formula  case  method  remark  result
clean distorted cubic-phase TaN(100)  reaction [C5H14NSi]* + HfCl4 → Cl* + [C5H14NSi]HfCl3* at a full inhibitor layer of (dimethylamino)trimethylsilane (bound by SiMe3(NMe2) → SiC5H14N* + ½ H2; 1.9 per nm²), 1.54 nm² periodic slab model  rev-vdW-DF2//r2SCAN+rVV10  not checked against measurements; from a constrained structure, not a true saddle; its electronic state is in doubt; other bonds change too; the ideal slab's distortion is peculiar to this cell; the true top may be higher  E_TS − E(separated reactants) 1.64 eV; activation energy E_a referenced to the adsorbed state 3.85 eV
bare Ru(0001) slab  reaction RuO4 → RuO4* (between the inhibitors) at a full inhibitor layer of butanoic acid (bound by nPrCOOH → C4H7O2* + ½ H2; 6.3 per nm²), less one molecule per cell,, 1.57 nm² periodic slab model  rev-vdW-DF2//r2SCAN+rVV10  not checked against measurements; the inhibitors move aside, over an unknown barrier; the top may be a constrained point on the way into the layer  E_TS − E(separated reactants) 0.02 eV
non-crystalline SiO2 with 4.1 surface OH groups per square nanometer  reaction O-[C3H9Si]* + LaCp3 → O-La(C5H5)2* + [C3H9Si]C5H5 (LaCp3 = tris(cyclopentadienyl)lanthanum) at a full inhibitor layer of (dimethylamino)trimethylsilane (bound by SiMe3(NMe2) + H* → SiC3H9* + C2H7N; 2.8 per nm²), 1.45 nm² periodic slab model  rev-vdW-DF2//r2SCAN+rVV10  not checked against measurements; a higher saddle may lie on the way; from a constrained structure, not a true saddle; one patch of a glass that a learned potential made; the slab has a lower form; the true top may be higher  E_TS − E(separated reactants) 1.79 eV
H-passivated Ge(100)-2×1 with each dimer atom bonded to one H  reaction Ge-H* + MoOCl4 → Ge-(MoOCl4·H)*, 1.28 nm² periodic slab model  optB88-vdW//r2SCAN+rVV10  r2SCAN+rVV10 missed its lab check on barriers; a higher saddle may lie on the way  E_TS − E(separated reactants) -0.11 eV
bare amorphous HfO2  reaction [C6H5N]H* + Hf(NMe2)4 → [C6H5N]Hf(NMe2)3* + HNMe2 (Hf(NMe2)4 = tetrakis(dimethylamido)hafnium) at a full inhibitor layer of aniline (bound by aniline → C6H6N* + H*; 1.7 per nm²), 1.19 nm² cell  optB88-vdW//r2SCAN+rVV10  not checked against measurements; one patch of a glass that a learned potential made  E_TS − E(separated reactants) 0.16 eV; activation energy E_a referenced to the adsorbed state 2.01 eV; E(adsorbed products) − E(separated reactants) -0.73 eV; reaction energy including product desorption, relative to the separated reactants -0.43 eV
bare W(110) slab  reaction HfCl4 → HfCl3* + Cl* at a full inhibitor layer of octylphosphonic acid (bound by OctPO3H2 → PC8H18O3* + ½ H2; 5.4 per nm²), 1.48 nm² periodic slab model  r2SCAN+rVV10  not checked against measurements; a higher saddle may lie on the way; from a constrained structure, not a true saddle; includes a rearrangement of the surface; the inhibitors move aside, over an unknown barrier  E_TS − E(separated reactants) 1.72 eV; activation energy E_a referenced to the adsorbed state 2.19 eV; inhibitor-induced shift in transition-state energy (inhibited minus uninhibited surface, each at its best site) 4.74 eV
bare Co(0001)  reaction Ru(acac)2(CO)2 → C12H13O6Ru* + H* (by C-H scission; Ru(acac)2(CO)2 = bis(acetylacetonato)dicarbonylruthenium), 1.47 nm² cell  rev-vdW-DF2//r2SCAN+rVV10  r2SCAN+rVV10 missed its lab check on barriers; a higher saddle may lie on the way; an unconfirmed saddle  E_TS − E(separated reactants) -1.49 eV
clean TiN(100)  reaction GaMe3 → GaMe2* + Me* (GaMe3 = trimethylgallium) at a full inhibitor layer of aniline (bound by aniline → C6H6N* + ½ H2; 4.5 per nm²), less one molecule per cell,, 1.78 nm² periodic slab model  rev-vdW-DF2//r2SCAN+rVV10  not checked against measurements; from a constrained structure, not a true saddle  E_TS − E(separated reactants) -0.10 eV; activation energy E_a referenced to the adsorbed state 0.57 eV; inhibitor-induced shift in transition-state energy (inhibited minus uninhibited surface, each at its best site) -0.17 eV
bare Cu(111) slab  reaction Ru(tmm)(CO)3 → Ru(tmm)(CO)2* + CO* (Ru(tmm)(CO)3 = tricarbonyl(trimethylenemethane)ruthenium), 0.88 nm² periodic slab model  r2SCAN+rVV10  this method missed its lab check on barriers; an approximate top, which may be no true saddle  E_TS − E(separated reactants) -0.62 eV
amorphous Si3N4 with 4.3 NH2 and 4.3 NH per nm²  reaction [C8H17O3P]H* + Hf(NMe2)4 → [C8H17O3P]Hf(NMe2)3* + HNMe2 (Hf(NMe2)4 = tetrakis(dimethylamido)hafnium) at a full inhibitor layer of octylphosphonic acid (bound by OctPO3H2 + NH2* → PC8H18O3* + NH3; 4.3 per nm²), less one molecule per cell,, 1.16 nm² cell  optB88-vdW//r2SCAN+rVV10  not checked against measurements; from a constrained structure, not a true saddle; its edge-sharing tetrahedra may be unusually reactive; one patch of a glass that a learned potential made; the reference layer relaxed to a lower form; the slab has a lower form  E_TS − E(separated reactants) 0.34 eV; activation energy E_a referenced to the adsorbed state 1.26 eV
disordered RuO2 layer on Ru(0001), with 3.8 OH per nm² (a model of ruthenium's native oxide)  reaction O-H* + CoCp2 → O-Co(C5H5)* + CpH (CoCp2 = bis(cyclopentadienyl)cobalt), 1.57 nm² periodic slab model  RPBE//r2SCAN+rVV10  r2SCAN+rVV10 missed its lab check on barriers; its electronic state is in doubt; one patch of a glass that a learned potential made  E_TS − E(separated reactants) 1.60 eV
bare Pt(111) slab  reaction Ru(cymene)(chd) → C16H21Ru* + H* (by C-H scission; Ru(cymene)(chd) = (1,3-cyclohexadiene)(p-cymene)ruthenium), 1.07 nm² periodic slab model  optB88-vdW//r2SCAN+rVV10  r2SCAN+rVV10 missed its lab check on barriers; a higher saddle may lie on the way; crowded by its periodic images; its electronic state is in doubt  E_TS − E(separated reactants) -1.74 eV
amorphous Al2O3 with 7.2 OH per nm²  reaction O-H* + MoO2(acac)2 → O-MoO2(acac)* + Hacac (MoO2(acac)2 = bis(acetylacetonato)dioxomolybdenum) at a full inhibitor layer of (dimethylamino)trimethylsilane (bound by SiMe3(NMe2) + H* → SiC3H9* + C2H7N; 2.7 per nm²), less one molecule per cell,, 1.11 nm² cell  optB88-vdW//r2SCAN+rVV10  not checked against measurements; one patch of a glass that a learned potential made; the slab has a lower form  E_TS − E(separated reactants) -0.90 eV; E(adsorbed products) − E(separated reactants) -1.95 eV; reaction energy including product desorption, relative to the separated reactants -0.91 eV
clean NiSi(010) (Pnma setting, b the shortest axis)  reaction MoCl5 → MoCl4* + Cl* at a full inhibitor layer of butanethiol (bound by BuSH → C4H9S* + H*; 4.4 per nm²), less one molecule per cell,, 1.13 nm² periodic slab model  r2SCAN+rVV10  not checked against measurements; an unconfirmed saddle; the reference layer relaxed to a lower form; the slab has a lower form  E_TS − E(separated reactants) -1.96 eV; activation energy E_a referenced to the adsorbed state 0.15 eV
amorphous Ta2O5 with 4.7 OH per nm², carrying the product of O-H* + Ru(acac)3 → O-Ru(acac)2* + Hacac  reaction Ru(acac)2* + H2 → RuH(acac)* + Hacac, 1.27 nm² periodic slab model  optB88-vdW//r2SCAN+rVV10  not checked against measurements; a higher saddle may lie on the way; a structure isn't fully relaxed; an unconfirmed saddle; one patch of a glass that a learned potential made; the slab has a lower form  E_TS − E(separated reactants) 0.84 eV
GaN(0001) surface terminated by OH on three quarters of the top Ga and by H2O on the remaining quarter  reaction O-H* + Hf(NMe2)4 → O-Hf(NMe2)3* + HNMe2 (with further changes of bonds; Hf(NMe2)4 = tetrakis(dimethylamido)hafnium), 1.05 nm² periodic slab model  rev-vdW-DF2//r2SCAN+rVV10  r2SCAN+rVV10 missed its lab check on barriers; a lower path may exist; the polar slab has an unscreened field; the slab has a lower form  E_TS − E(separated reactants) -0.49 eV